First-principles data

Formula; Space group; Case; Method; Remark; Result
hexagonal perovskite Ba5Ta4O15; -; point defect Sc_Ba (site 1 of 3), 1 in every 5 substituted; r2SCAN meta-GGA; doubtful: the result may have an error that comes from the set-up or the analysis; mean distance between the dopant and its 12 nearest neighbours 2.741 Å
Tl2ReCl6; Fm-3m, #225; point defect Pb_Tl, 1 in every 8 substituted; r2SCAN meta-GGA; "not the ground state; doubtful: the cell's symmetry or starting geometry may have kept it from a lower structure"; "mean distance between the dopant and its 12 nearest neighbours 3.350 Å; relative variation of the volume per atom -2.370 %"
L10 AuCu; -; point defect Co_Au, 1 in every 16 substituted; r2SCAN meta-GGA; -; "mean distance between the dopant and its 12 nearest neighbours 2.675 Å; relative variation of the volume per atom -1.181 %"
Pt3Al; P4/mbm; Si substituting for Pt (site 3 of 3), 1 in 24; r2SCAN meta-GGA; doubtful: the cells may differ in a second way, such as a distortion that only some of them made, so their differences needn't come from the stated change; mean distance between the dopant and its 12 nearest neighbours 2.735 Å
CsCaAt3; P63/mmc; Ba substituting for Cs, 1 in 6; r2SCAN meta-GGA; doubtful: a reported test of magnetic order or of stability may not show what is said of it; mean distance between the dopant and its 12 nearest neighbours 4.391 Å
K3Zn2F7; I4/mmm, #139; point defect Ca_K (12-fold site), 1 in every 6 substituted; r2SCAN meta-GGA; doubtful: the result may have an error that comes from the set-up or the analysis; mean distance between the dopant and its 12 nearest neighbours 2.749 Å
NbRh3; Pm-3m; Si substituting for Rh, 16.7% Si; DFT (PBEsol); -; "mean distance between the dopant and its 12 nearest neighbours 2.719 Å; relative variation of the volume per atom -0.084 %"
L12 Fe3Pt; Pm-3m; Sn substituting for Fe, 1 in 24; r2SCAN meta-GGA; -; mean distance between the dopant and its 12 nearest neighbours 2.758 Å
Mg2Ir3Zn3; Amm2, #38; point defect Co_Ir (site 2 of 2), 1 in every 9 substituted; r2SCAN meta-GGA; doubtful: the run may have ended in a false, metastable or unconverged electronic or spin state; "mean distance between the dopant and its 12 nearest neighbours 2.744 Å; relative variation of the volume per atom -0.174 %"
BaMg6Ag2; P4/mmm, #123; point defect In_Mg (site 2 of 3), doped with 2.08% indium; r2SCAN meta-GGA; -; "mean distance between the dopant and its 12 nearest neighbours 3.173 Å; relative variation of the volume per atom 0.079 %"
Ba3W2O9; R-3c, #167; point defect Hf_Ba, 1 in every 6 substituted; DFT (PBEsol); -; "mean distance between the dopant and its 12 nearest neighbours 2.712 Å; relative variation of the volume per atom -0.395 %"
Cs2ZrBr5I; I4mm, #107; point defect Ba_Cs, 1 in every 8 substituted; r2SCAN meta-GGA; doubtful: the result may have an error that comes from the set-up or the analysis; mean distance between the dopant and its 12 nearest neighbours 3.830 Å